DFT results

Calculations on the reaction O-H* + Hf(MeCp)2Me(OMe) → O-Hf(MeCp)2(OMe)* + CH4 (Hf(MeCp)2Me(OMe) = methoxo(methyl)bis(methylcyclopentadienyl)hafnium) at a full inhibitor layer of acetic acid (bound by AcOH + OH* → C2H3O2* + H2O; 3.4 per nm²) on amorphous SiO2 with 4.1 OH/nm² (1.45 nm² periodic slab, gas held at 10 Pa) with transition-state theory on rev-vdW-DF2//r²SCAN+rVV10 (remark: not checked against measurements; a spectator ligand has slipped on or left its metal; one patch of a glass that a learned potential made; the slab has a lower form; with estimated vibrations) yield a log10 of the net turnover frequency in s⁻¹ at 150 °C, neglecting competing reactions of -15.1, a log10 of the net turnover frequency in s⁻¹ at 250 °C, neglecting competing reactions of -12.9 and a log10 of the net turnover frequency in s⁻¹ at 350 °C, neglecting competing reactions of -11.3.

With transition-state theory on r²SCAN+rVV10, we obtain for the reaction ZrCp(NMe2)3 → ZrC11H23N3* (in which the surface's N-Si bond parts; ZrCp(NMe2)3 = (cyclopentadienyl)tris(dimethylamido)zirconium) on amorphous Si3N4 with 4.3 NH2 and 4.3 NH per nm² (1.16 nm² cell, gas at 10 Pa) (remark: this method missed its lab check on sticking probabilities; its edge-sharing tetrahedra may be unusually reactive; one patch of a glass that a learned potential made; other bonds change too; the slab has a lower form; with estimated vibrations) a log10 of the net turnover frequency in s⁻¹ at 150 °C, neglecting competing reactions of -10.7, a log10 of the net turnover frequency in s⁻¹ at 250 °C, neglecting competing reactions of -9.5, a log10 of the net turnover frequency in s⁻¹ at 350 °C, neglecting competing reactions of -8.7 and a log10 of the net turnover frequency in s⁻¹ at 450 °C, neglecting competing reactions of -8.0.